First-principles data

Task: estimate the LAK with a full core hole on r2SCAN geometries result for an O atom (neighbours Ga at 1.86 Å (which has 3 O), Zn at 1.93 Å (4 O), In at 2.15 Å (5 O); 2.1 Å from the defect) at an O vacancy (charge 0; the missing O was bonded to 3 Ga; nearest metals Ga at 1.7 Å, Ga at 1.9 Å, Ga at 2.4 Å, Ga at 2.8 Å and Zn at 3.3 Å) in amorphous InGaZnO4 (cooled at 3 K/ps) (1 eV broadening, energy scale calibrated to ZnO's measured peak) (remark: such values missed their lab check; a learned potential made the glass).
Answer: onset energy of the oxygen K-edge NEXAFS spectrum at the 0.25 Mb level 531.35 eV, spectral centroid Ec of the oxygen K-edge absorption in the range 528 to 548 eV 538.43 eV, E_peak (O K-edge XAS, peak 1 of 3) 533.5 eV, O K-edge absorption peak energy (2nd of 3 peaks) 536.1 eV and photon energy at the 3rd of 3 O K-edge absorption maxima 545.1 eV

Q: What does r2SCAN with a full core hole give for an O atom (neighbours Zn at 1.93 Å (which has 4 O), In at 2.03 Å (6 O), In at 2.25 Å (6 O)) in amorphous In-Ga-Zn oxide (In:Ga:Zn = 5:1:6) (defect-free, quenched sample 4, 1 eV broadening, energy scale calibrated to ZnO's measured peak) (remark: such values missed their lab check; a learned potential made the glass)?
A: The onset energy of the oxygen K-edge NEXAFS spectrum at the 0.25 Mb level is 531.11 eV, the spectral centroid Ec of the oxygen K-edge absorption in the range 528 to 548 eV is 538.25 eV, the E_peak (O K-edge XAS, peak 1 of 2) is 534.2 eV and the O K-edge absorption peak energy (2nd of 2 peaks) is 538.1 eV.